Q: What does HSE06 give for CaPdTe (P-6m2) (on the lattice of SrPdTe)?
A: The calculated band gap is 0.00 eV.

Task: estimate the HSE06 result for wulfenite (PbMoO4).
Answer: calculated band gap 3.75 eV

Task: estimate the r²SCAN result for hexagonal BaTiAs2 (P63/mmc) (under biaxial strain of +3.6% in the (0001) plane).
Answer: calculated band gap 0.00 eV

Task: estimate the HSE06 result for monoclinic Li2CdSiSe2STe (Cm).
Answer: calculated band gap 2.54 eV

Q: What does HSEsol give for tetragonal HfRu4Zn2Ge (P4/mmm)?
A: The calculated band gap is 0.00 eV.

Q: What does r2SCAN50 give for Cs2TlInO4 (P2/m)?
A: The calculated band gap is 5.38 eV.

Q: What does HISS give for In3Ga4SbAs6 (Cm)?
A: The calculated band gap is 0.77 eV.

Q: What does SOGGA give for hexagonal VTe2 (P-6m2) (under biaxial strain of +1% in the (0001) plane)?
A: The calculated band gap is 0.00 eV.

Task: estimate the evGW0@r2SCAN result for monoclinic Ca2ZnO3 (Cc).
Answer: calculated band gap 4.58 eV

Q: What does PBEsol+DMFT give for tetragonal Ti4RhCu3 (P4mm)?
A: The calculated band gap is 0.00 eV.

Q: What does MS1 give for tetragonal ZrPbO4 (I-4m2)?
A: The calculated band gap is 1.67 eV.

Task: estimate the r²SCAN result for orthorhombic TiIrRuCu (Pmmm).
Answer: calculated band gap 0.00 eV

Task: estimate the HSE06 result for orthorhombic Ga3Al2P3Sb2 (Imm2).
Answer: calculated band gap 1.05 eV

Q: What does HISS give for trigonal TiPt2S2Se4 (P3m1)?
A: The calculated band gap is 0.65 eV.

Task: estimate the B1WC result for monoclinic PbMgZn2Se2Te2 (Cm) (at the lattice parameters of PbZn2CdSe2Te2).
Answer: calculated band gap 1.81 eV

Task: estimate the GLLB-SC result for orthorhombic Rb2Li2CaZnSe4 (C222).
Answer: calculated band gap 4.18 eV

Task: estimate the HSE06 result for tetragonal YTiHfIr2 (I-4m2).
Answer: calculated band gap 0.00 eV

Q: What does LDA give for monoclinic OsHBr6 (C2/m) (at 8 GPa)?
A: The calculated band gap is 0.00 eV.

Q: What does r2SCAN+rVV10 give for Sr2NiCuSb2 (P-6m2) (+2.4% biaxial strain in the (0001) plane, other dimensions held)?
A: The calculated band gap is 0.00 eV.

Task: estimate the HSE06 result for trigonal Ba2MgH6 (P-3m1).
Answer: calculated band gap 3.89 eV

Q: What does B1WC give for Hg3MgS2Se2 (Cmm2)?
A: The calculated band gap is 0.98 eV.

Q: What does GW (G0W0@r2SCAN) give for Li2AlH5 (P4/mmm)?
A: The calculated band gap is 3.72 eV.

Task: estimate the HSE06 result for rhombohedral Pb4SSe2Te (R3m) (under biaxial strain of +3% in the (11-20) plane).
Answer: calculated band gap 0.94 eV

Task: estimate the MN15 result for trigonal In4GaAlP6 (P3m1).
Answer: calculated band gap 2.95 eV